GGA-PBE predicts that ordered Al0.5In0.5N (P4/mmm, tetragonal) has a harmonic average of the effective mass of holes over crystal directions of 0.429 m₀.

BLYP predicts that ordered Ga0.5Al0.5P (P3m1, trigonal) (+1.6% uniaxial deformation along [0001]) has a harmonic average of the effective mass of holes over crystal directions of 0.263 m₀.

GGA-PBE gives Al1 Lu4 Nb1 O10 (Cc, monoclinic) (-3.6% biaxial strain parallel to (100), zero out-of-plane strain) (remark: doubtful) a harmonic average of the effective mass of holes over crystal directions of 3.112 m₀.

WC predicts that matlockite-type BaFCl (P4/nmm) (at 4.5 GPa) has a harmonic average of the effective mass of holes over crystal directions of 1.295 m₀.

GGA-PBE predicts that ordered Hf0.75Ti0.25S2 (P-4m2, tetragonal) has a harmonic average of the effective mass of holes over crystal directions of 0.301 m₀.

GGA-PBEsol predicts that Ag1 Li1 P2 S6 (C2, monoclinic) (-1.5% biaxial strain parallel to (010), zero out-of-plane strain) (remark: doubtful) has a harmonic average of the effective mass of holes over crystal directions of 0.931 m₀.

DFT-LDA predicts that Ca2 F6 Sr1 (I4/mmm, tetragonal) (remark: doubtful) has a harmonic average of the effective mass of holes over crystal directions of 1.918 m₀.

GGA-PBE predicts that MgZn3O4 (Pmm2) (+1.5% biaxial strain in the (001) plane, other dimensions held) (remark: doubtful) has a harmonic average of the effective mass of holes over crystal directions of 0.580 m₀.

GFN1-xTB (tight binding) gives beta-Si3N4 (P6_3/m, hexagonal) ((11-20)-plane biaxial strain: +1%) a harmonic average of the effective mass of holes over crystal directions of 1.672 m₀, a strain energy E_s of 2.420 meV/atom and a mean biaxial stress (tension positive) of 3.391 GPa.

WC predicts that ordered Cd0.75Zn0.25Se (P3m1, trigonal) has a harmonic average of the effective mass of holes over crystal directions of 0.193 m₀.

LDA (VWN) gives cubic CaTiO3 (Pm-3m, cubic) (remark: doubtful) a harmonic average of the effective mass of holes over crystal directions of 1.162 m₀.

GGA-PBEsol gives Nb1 O6 Sr2 Y1 (P4/mmm, tetragonal) (remark: doubtful: the gap is so narrow that the bands may be inverted) a harmonic average of the effective mass of holes over crystal directions of 0.682 m₀.

r2SCAN meta-GGA gives ordered Ba0.5Ca0.5ZrO3 (P4/mmm, tetragonal) (remark: doubtful) a harmonic average of the effective mass of holes over crystal directions of 1.297 m₀.

GGA-PBEsol gives HfZr3O8 (Pmmm) a harmonic average of the effective mass of holes over crystal directions of 1.947 m₀.

r2SCAN meta-GGA gives SrAl2TiO6 (P4/mmm) a harmonic average of the effective mass of holes over crystal directions of 0.666 m₀.

GGA-PBEsol gives Na2 O4 Si1 Zn1 (C222_1, orthorhombic) (remark: doubtful) a harmonic average of the effective mass of holes over crystal directions of 3.785 m₀.